Simulation summary

formula & space group & functional & theoretical bandgap energy [eV] \\
\hline
AgCuF6 & R-3 & HSE06+D3 & 2.58 \\